Task: estimate the DFT-HSE06 result for the neutral V$_{\mathrm{O}}$ defect (site 2 of 3) in CaMg$_{3}$O$_{4}$ [Pmmm] (calculated in a cell of 32 atoms).
Answer: average outward breathing displacement of the defect's nearest neighbours 0.037 Å and largest host-atom relaxation distance 0.043 Å

Task: estimate the SOGGA result for Zn substituting for Bi in Bi2Al4O9 [Pbam] (1 in 4) (remark: doubtful: it includes the strain energy of another functional's geometry).
Answer: substitution energy 2.2 eV